Computed values

Crystal; Space group; System; Method; Zn Bader charge q (ground state) [e]; Change in Zn Bader charge relative to the perfect crystal [e]
wurtzite ZnO; P63mc; Cu on Zn's site next to interstitial Zn, charge +1, atom: Zn with 4 O at 1.90 to 2.24 Å, 1 Cu at 2.27 Å and 2 Zn at 2.65 Å, part of the defect; DFT (r2SCAN); 1.16; -0.11